Computed values

Sc3Bi2Se [No. 71] / optB88-vdW / density of states within about 0.2 eV of the Fermi level: 0.460 states/eV per atom
TaAl [No. 71] / MS2 / density of states within about 0.2 eV of the Fermi level: 0.652 states/eV per atom / mean Fermi velocity: 4.834 10⁵ m/s
PtRh [No. 59] / PBEsol / density of states within about 0.2 eV of the Fermi level: 1.649 states/eV per atom / mean Fermi velocity: 3.402 10⁵ m/s / shear modulus (Hill average): 127.2 GPa / Young's modulus (Hill average): 333.4 GPa / Poisson's ratio (Hill average): 0.310 / longitudinal speed of sound in a polycrystal: 5.164 km/s
MoSi2-type Au2Al [No. 139], +0.8% strain applied along the [110] axis / PBEsol / density of states within about 0.2 eV of the Fermi level: 0.242 states/eV per atom / mean Fermi velocity: 11.46 10⁵ m/s / energy relative to the unstrained cell: 0.396 meV/atom / uniaxial stress, positive in tension: 0.894 GPa
TiIrCuAl6 [No. 99] / LDA / density of states within about 0.2 eV of the Fermi level: 0.410 states/eV per atom
antiperovskite Ti3AlC / LDA / density of states within about 0.2 eV of the Fermi level: 0.566 states/eV per atom
Mg4PtCuGe2 [No. 187] / r²SCAN+SOC / density of states within about 0.2 eV of the Fermi level: 0.309 states/eV per atom
PdNiCu4 [P4/mmm] / r2SCAN / density of states within about 0.2 eV of the Fermi level: 0.443 states/eV per atom / Drude plasma energy (mean over directions): 6.351 eV / Drude plasma energy (in the basal plane): 6.444 eV / Drude plasma energy (along c): 6.163 eV / resistivity times mean free path, ρλ (mean over directions): 8.325 10⁻¹⁶ Ω m² / resistivity times mean free path, ρλ (in the basal plane): 7.623 10⁻¹⁶ Ω m²
TaZr2S5Se [No. 156], using the TaMo2S5Se cell parameters / rVV10 / density of states within about 0.2 eV of the Fermi level: 0.568 states/eV per atom
Co5Ga [Cmmm] / PBEsol+SOC / density of states within about 0.2 eV of the Fermi level: 1.328 states/eV per atom / largest spin moment on one atom: 1.417 μB / largest orbital moment on one atom, in size: 0.110 μB
TaMo5 [No. 65], external pressure of 15 GPa / HSE06 / density of states within about 0.2 eV of the Fermi level: 0.411 states/eV per atom
NiNbTe [P3m1], on the lattice of NiSbTe / r²SCAN+SOC / density of states within about 0.2 eV of the Fermi level: 0.537 states/eV per atom / largest spin moment on one atom: 0.733 μB / largest orbital moment on one atom, in size: 0.014 μB
Mo2SnS6 [P-3m1], on the lattice of Hf2SnS6 / mBEEF / density of states within about 0.2 eV of the Fermi level: 0.621 states/eV per atom / spin polarisation near the Fermi level: 15.69 % / largest spin moment on one atom: 0.423 μB
ZrTaZn [No. 74], using the ZrTaAl cell parameters / r2SCAN / density of states within about 0.2 eV of the Fermi level: 0.980 states/eV per atom / Drude plasma energy (mean over directions): 2.979 eV / resistivity times mean free path, ρλ (mean over directions): 17.45 10⁻¹⁶ Ω m²
La2GaTe [No. 63] / BEEF-vdW / density of states within about 0.2 eV of the Fermi level: 0.893 states/eV per atom
Mn3Te4 [No. 166] / vdW-DF-C09 (remark: doubtful) / density of states within about 0.2 eV of the Fermi level: 0.480 states/eV per atom / spin polarisation near the Fermi level: 25.38 %
NiAs-type ScTe [No. 194], +2% strain applied along the [1-100] axis / v2-sregTM / density of states within about 0.2 eV of the Fermi level: 0.837 states/eV per atom
ordered Sn0.5Ge0.25Si0.25As [No. 121] / PBEsol (remark: doubtful: it relaxed to a cell whose proportions differ from the given one's by over 8%) / density of states within about 0.2 eV of the Fermi level: 0.364 states/eV per atom / elastic constant C11: 107.7 GPa / elastic constant C12: 66.79 GPa / elastic constant C13: 34.51 GPa / elastic constant C33: 28.75 GPa / elastic constant C44: 15.28 GPa
CdPtSn2O6 [No. 65] / PBEsol / density of states within about 0.2 eV of the Fermi level: 0.075 states/eV per atom
Ta2GeB [P63/mmc] / N12 / density of states within about 0.2 eV of the Fermi level: 0.469 states/eV per atom
CdY3N [No. 47] / WC / density of states within about 0.2 eV of the Fermi level: 0.761 states/eV per atom
BaAuIn3 [No. 107] / LDA (VWN) / density of states within about 0.2 eV of the Fermi level: 0.412 states/eV per atom
W3Al4 [I4/mmm] / HSE06 / density of states within about 0.2 eV of the Fermi level: 0.431 states/eV per atom
MgZrAuAg [No. 216] / PBEsol / density of states within about 0.2 eV of the Fermi level: 0.453 states/eV per atom / mean Fermi velocity: 4.944 10⁵ m/s / shear modulus (Hill average): 38.77 GPa / Young's modulus (Hill average): 104.8 GPa / elastic constant C11: 144.3 GPa / elastic constant C12: 104.6 GPa